DFT results

[PET-OMat-S (machine-learned potential)] AlGa2As2Sb (#156): arithmetic mean of the Voigt and Reuss shear moduli = 32.53 GPa, VRH Young's modulus = 81.06 GPa, C11 = 98.61 GPa, C12 = 30.53 GPa, C13 = 26.71 GPa, C33 = 113.5 GPa
[MACE-MPA-0 (machine-learned potential)] Hf2InN (#160): arithmetic mean of the Voigt and Reuss shear moduli = 76.90 GPa, VRH Young's modulus = 198.0 GPa, C11 = 243.2 GPa, C12 = 85.99 GPa, C13 = 117.9 GPa, C33 = 276.9 GPa
[PET-OMat-S (machine-learned potential)] V6PtGa (#200): arithmetic mean of the Voigt and Reuss shear moduli = 75.83 GPa, VRH Young's modulus = 199.9 GPa, C11 = 338.6 GPa, C12 = 105.2 GPa, C44 = 56.43 GPa, Poisson's ratio (Voigt–Reuss–Hill average) = 0.318
[SevenNet-l3i5 (machine-learned potential)] InGe2Sb (#122): arithmetic mean of the Voigt and Reuss shear moduli = 8.68 GPa, VRH Young's modulus = 24.51 GPa, C11 = 60.23 GPa, C12 = 40.62 GPa, C13 = 39.35 GPa, C33 = 58.22 GPa
[PET-OMat-S (machine-learned potential)] ordered Sn0.5Si0.5HfO4 (#12): arithmetic mean of the Voigt and Reuss shear moduli = 109.8 GPa, VRH Young's modulus = 279.2 GPa, Poisson's ratio (Voigt–Reuss–Hill average) = 0.271, v_L (polycrystal) = 6.764 km s⁻¹, transverse sound velocity v_t of the polycrystalline aggregate = 3.789 km s⁻¹, Debye temperature from elastic constants = 557.4 K
[MACE-MPA-0 (machine-learned potential)] Ti4MoCu3 (#123): arithmetic mean of the Voigt and Reuss shear moduli = 44.90 GPa, VRH Young's modulus = 120.5 GPa, C11 = 181.4 GPa, C12 = 119.3 GPa, C13 = 103.0 GPa, C33 = 145.9 GPa
[LDA] ordered Mg0.25Hg0.75S (#156): arithmetic mean of the Voigt and Reuss shear moduli = 16.21 GPa, VRH Young's modulus = 44.89 GPa, C11 = 88.58 GPa, C12 = 57.95 GPa, C13 = 48.70 GPa, C33 = 97.42 GPa
[SevenNet-l3i5 (machine-learned potential)] ZnGeN2 (#166): arithmetic mean of the Voigt and Reuss shear moduli = 39.32 GPa, VRH Young's modulus = 110.9 GPa, C11 = 370.7 GPa, C12 = 172.1 GPa, C13 = 117.2 GPa, C33 = 320.4 GPa
[PBEsol] TiVRu2 (#123): arithmetic mean of the Voigt and Reuss shear moduli = 107.3 GPa, VRH Young's modulus = 282.4 GPa, highest zone-center phonon frequency of the computed cell = 312.2 cm-1, enthalpy of mixing ΔH_mix from the Pm-3m end members VRu and TiRu = 7.347 meV per atom, Poisson's ratio (Voigt–Reuss–Hill average) = 0.315, v_L (polycrystal) = 6.580 km s⁻¹
[SevenNet-0+D3(BJ) (machine-learned potential)] Ge3Ga3Sb3SeS2 (#157): arithmetic mean of the Voigt and Reuss shear moduli = 15.40 GPa, VRH Young's modulus = 41.71 GPa, highest zone-center phonon frequency of the computed cell = 282.6 cm-1, enthalpy of mixing ΔH_mix from the P3m1 end members GeGaSbSe and GeGaSbS = -0.591 meV per atom, Poisson's ratio (Voigt–Reuss–Hill average) = 0.354
[SevenNet-0 (machine-learned potential)] ordered Ba0.5Sr0.5N3Cl (#6): arithmetic mean of the Voigt and Reuss shear moduli = 17.28 GPa, VRH Young's modulus = 43.99 GPa, highest zone-center phonon frequency of the computed cell = 2194 cm-1, enthalpy of mixing ΔH_mix from the P21/m end members BaN3Cl and SrN3Cl = 6.468 meV per atom, Poisson's ratio (Voigt–Reuss–Hill average) = 0.273, v_L (polycrystal) = 4.101 km s⁻¹
[PBEsol] Ga7P4Sb3 (#160): arithmetic mean of the Voigt and Reuss shear moduli = 39.67 GPa, VRH Young's modulus = 99.10 GPa, C11 = 123.6 GPa, C12 = 38.42 GPa, C13 = 32.31 GPa, C33 = 139.2 GPa
[PET-OMat-S (machine-learned potential)] ScPtCu (#107): arithmetic mean of the Voigt and Reuss shear moduli = 36.33 GPa, VRH Young's modulus = 98.97 GPa, C11 = 133.7 GPa, C12 = 113.3 GPa, C13 = 96.91 GPa, C33 = 207.5 GPa
[PBEsol] Pb3SnSe4 (#65): arithmetic mean of the Voigt and Reuss shear moduli = 30.48 GPa, VRH Young's modulus = 77.00 GPa, Poisson's ratio (Voigt–Reuss–Hill average) = 0.263, v_L (polycrystal) = 3.473 km s⁻¹, transverse sound velocity v_t of the polycrystalline aggregate = 1.970 km s⁻¹, Debye temperature from elastic constants = 215.0 K
[MACE-MPA-0 (machine-learned potential)] Sr2SeH2 (#164): arithmetic mean of the Voigt and Reuss shear moduli = 30.60 GPa, VRH Young's modulus = 74.21 GPa, C11 = 78.52 GPa, C12 = 21.79 GPa, C13 = 25.96 GPa, C33 = 83.03 GPa
[SevenNet-l3i5 (machine-learned potential)] Rb2AuF (#166): arithmetic mean of the Voigt and Reuss shear moduli = 5.75 GPa, VRH Young's modulus = 15.06 GPa, C11 = 18.62 GPa, C12 = 10.98 GPa, C13 = 8.88 GPa, C33 = 24.40 GPa